gas-phase ion-pair formation e⁻ + GaMe2(iBu) → GaMe2⁻ + iBu⁺ (rearranged) + e⁻; PBE0-D3(BJ)//ωB97X-D3(BJ) (remark: not checked against measurements); 0 K thermochemical threshold energy: 8.52 eV
Si(111) with a full layer of H, one on each top Si atom, etch step (*Si)GeH3 + HF(g) → *SiH + GeH3F(g) (HF breaking the last Ge-Si back bond), 1.15 nm² surface cell; transition-state theory on r2SCAN+rVV10 (remark: this method missed its lab check on barriers); log10 of the rate in s⁻¹ at which a free site reacts over the barrier with the gas at 1 Torr, 25 °C: -24.4; log10 of the rate in s⁻¹ at which a free site reacts over the barrier with the gas at 1 Torr, 250 °C: -12.7; log10 of the rate in s⁻¹ at which a free site reacts over the barrier with the gas at 1 Torr, 600 °C: -6.3; log10(k/s⁻¹) from the adsorbed state at 25 °C: -17.9
one Ru adatom at the A step of Pt(111), the step with a square microfacet; transition-state theory on RPBE with PBEsol's prefactor (remark: the same calculation in r2SCAN+rVV10 missed its lab check on barriers; the adatom is metastable, as it's lower once it enters or rearranges the surface); hopping rate per path for step descent at 25 °C: 11000 s⁻¹; hopping rate per path for step descent at 100 °C: 520000 s⁻¹; hopping rate per path for step descent at 250 °C: 4.4e+07 s⁻¹; hopping rate per path for step descent at 400 °C: 5.2e+08 s⁻¹
hydrogen interstitial near the heterointerface of an amorphous SiO₂ film on amorphous InGaZnO₄, depth of 6.0 Å in amorphous SiO₂ from interface 2, 1 O neighbor(s) in charge state +1, 1 Si neighbor(s) in charge state -1; HISS (remark: one site in one model; shallow levels aren't counted; its depth differs with its charge); stable defect charge from VBM to CBM of amorphous InGaZnO₄: 1 e
(1̄11) face of bare monoclinic HfO₂, ordered monolayer of the amine C10H6F17N (R-NH2 → RNH2*, R = 1H,1H,2H,2H-perfluorodecyl), 1-molecule cell, 2.29 molecules/nm²; r2SCAN+rVV10 on rev-vdW-DF2 geometries (remark: not checked against measurements); per-molecule reaction energy ΔE_r (from the uncoated surface and gaseous reactant, ΔE_r < 0 favorable): -2.40 eV
conversion of H₂O and InCl₂(NH₂)(H₂O) to NH₃ and InCl₂(OH)(H₂O) in an aqueous medium, solutes in molecular (undissociated) form, 1 M in pure water, implicit solvation only; r2SCAN-D4/SMD//B3LYP-D4 (remark: checked against only a few measurements); change in Gibbs energy on reaction at 25 °C: 43.5 kJ/mol
adsorbed O₃ on β-Si₃N₄(0001) with surface densities of 6.0 nm⁻² NH₂ and 6.0 nm⁻² NH, coverage 0.67 per nm², reacted: split into O2 (on Si) and NOH2 (with NH2 from the surface, unbound), 1 O-O bond opened; HSE06-D3//r2SCAN+rVV10 (remark: not checked against measurements; other products may be lower); adsorption energy with surface reaction, referenced to the gas-phase molecule (exothermic negative): -1.32 eV
the gas-phase ligand exchange MoHCp(CO)3 + AlH3 → MoH2(CO)3 + AlH2Cp; PW6B95-D3(BJ)//ωB97X-D3(BJ) (remark: not checked against measurements; a species has a lower, rearranged form); reaction enthalpy ΔH_r (298 K): 233.3 kJ/mol